Within HSE, CrPoBr (P3m1) is found to have a calculated band-gap energy of 0.36 eV.
(NH4)2MoO4 (C2/m) was studied in HSE, where its calculated band-gap energy equals 5.97 eV.
MgSbS2Cl (C2/m) was studied in r2SCAN+rVV10, where its calculated band-gap energy equals 2.30 eV.
Cs6At2Br3 (C2/m) was studied in r2SCAN+rVV10, where its calculated band-gap energy equals 0.00 eV.
Within HSE, K3ZnH5 (I4/mcm) is found to have a calculated band-gap energy of 4.81 eV.
Within HSE, SrAcNiO4 (I4mm) is found to have a calculated band-gap energy of 0.00 eV.
Within HSE, GaAl7N8 (Cm) is found to have a calculated band-gap energy of 5.23 eV.
Within HSE, CuCoS2 (P21/m) is found to have a calculated band-gap energy of 1.28 eV.
GeSb4S7 (P-3m1) was studied in GW (G0W0 from r2SCAN), where its calculated band-gap energy equals 0.84 eV.
LiAgAl (P3m1) was studied in r²SCAN, where its calculated band-gap energy equals 0.00 eV.
Within HSE, CsTlHgBr6 (P312) is found to have a calculated band-gap energy of 2.54 eV.
Within HSE, NbOI2Br (C2) is found to have a calculated band-gap energy of 1.82 eV.